Relaxed structures from a DFT study of the reaction Ti(CH3)2Cp2* → Ti(CH3)Cp2* + CH3* on Si-terminated C54-TiSi2(111) precovered with 5.5 I per nm²

They can include metastable forms and reference structures, such as a clean host or a free molecule. Learned potentials proposed many of the starting structures, and made any amorphous part.

A slab (I10Si64Ti32), relaxed in rev-vdW-DF2 with the first 40 atoms held:
106
Lattice="13.9682 0 0 -5.9337 13.0041 0 0 0 27.5" pbc="T T F"
Si 10.981 0.555 6
Si 1.509 2.181 6
Si 6.006 3.806 6
Si 10.502 5.432 6
Si 1.03 7.057 6
Si 5.526 8.683 6
Si -3.946 10.308 6
Si 0.551 11.934 6
Si 8.08 1.548 6.934
Si -1.392 3.174 6.934
Si 3.104 4.799 6.934
Si 7.601 6.425 6.934
Si -1.871 8.05 6.934
Si 2.625 9.676 6.934
Si 7.122 11.301 6.934
Si -2.35 12.927 6.934
Ti 13.449 0.798 7.256
Ti 3.977 2.423 7.256
Ti 8.473 4.049 7.256
Ti -0.999 5.674 7.256
Ti 3.498 7.3 7.256
Ti 7.994 8.925 7.256
Ti -1.478 10.551 7.256
Ti 3.019 12.176 7.256
Ti 6.051 0.165 8.19
Ti 10.548 1.791 8.19
Ti 1.076 3.416 8.19
Ti 5.572 5.042 8.19
Ti 10.068 6.667 8.19
Ti 0.597 8.293 8.19
Ti 5.093 9.918 8.19
Ti -4.379 11.544 8.19
Si 1.948 1.04 8.512
Si 6.445 2.666 8.512
Si 10.941 4.291 8.512
Si 1.469 5.917 8.512
Si 5.965 7.542 8.512
Si -3.506 9.168 8.512
Si 0.99 10.793 8.512
Si 5.486 12.419 8.512
Si 8.504 0.475 9.449
Si 12.954 2.106 9.444
Si 3.51 3.711 9.437
Si -1.46 6.986 9.428
Si 3.021 8.606 9.434
Si 7.513 10.226 9.433
Si -1.954 11.845 9.43
Si 8.021 5.351 9.457
Si 4.329 1.301 9.716
Si 8.836 2.937 9.713
Si -0.653 4.591 9.736
Si 3.824 6.204 9.715
Si 8.337 7.822 9.725
Si -1.11 9.441 9.726
Si 7.848 12.696 9.726
Si 3.377 11.063 9.764
Si 1.443 2.259 10.488
Si 5.954 3.936 10.494
Si 10.407 5.514 10.488
Si 5.416 8.772 10.489
Si -4.014 10.404 10.487
Si 0.522 12.071 10.54
Si 10.924 0.616 10.621
Si 0.987 7.11 10.648
Ti 6.779 1.56 11.068
Ti 11.287 3.134 11.131
Ti 1.861 4.706 11.1
Ti 6.327 6.398 11.115
Ti -3.168 8.003 11.12
Ti 1.329 9.641 11.11
Ti 5.847 11.217 11.122
Ti -3.623 12.873 11.115
Ti 8.408 4.176 11.938
Ti 13.338 0.834 11.992
Ti 3.95 2.464 11.978
Ti -0.96 5.767 12.027
Ti 3.367 7.354 11.981
Ti 7.922 8.992 11.958
Ti -1.537 10.649 11.973
Ti 2.977 12.325 12.006
Si 9.18 1.818 12.115
Si -0.759 8.265 12.125
Si 4.802 0.121 12.158
Si -0.243 3.367 12.252
Si 4.256 5.002 12.264
Si 3.685 9.952 12.252
Si 8.254 11.499 12.289
Si 8.663 6.675 12.365
Si 1.6 1.939 12.836
Si 6.103 3.534 12.842
Si 10.626 5.378 12.817
Si 5.566 8.646 12.817
Si -3.874 10.064 12.832
Si 0.651 11.566 12.889
Si 11.065 0.933 13.203
Si 1.155 7.539 13.257
I -0.278 4.74 14.643
I 4.064 6.218 14.683
I 7.906 12.585 14.715
I 8.249 7.914 14.779
I 3.367 2.064 14.872
I 7.708 3.791 14.853
I -2.258 10.398 14.855
I 2.118 12.313 14.857
I 10.871 1.752 15.645
I 0.975 8.368 15.669
